Simulation summary

| Crystal | Space group | Theory | Bulk modulus [GPa] |
|---|---|---|---|
| NbMo2Pt2Si6 | Cm | PET-OMat-S (machine-learned potential) | 180 |
| Mg2YBiO6 | R3 | SevenNet-l3i5 (machine-learned potential) | 121 |